With r2SCAN+rVV10+SOC, we obtain for PbHg₂ZnTe₄ (P-4m2) a calculated band gap of 0.2 eV.

Calculations on Ti2HgI3Br (Cm) with DFT (r2SCAN) yield a ρ of 5.379 g/cm³, a mean distance to the closest neighbouring atom of 2.876 Å, a cell parameter a of 19.51 Å, a b of 3.670 Å, a length of lattice vector c of 6.545 Å and a β (conventional cell) of 94.29 °.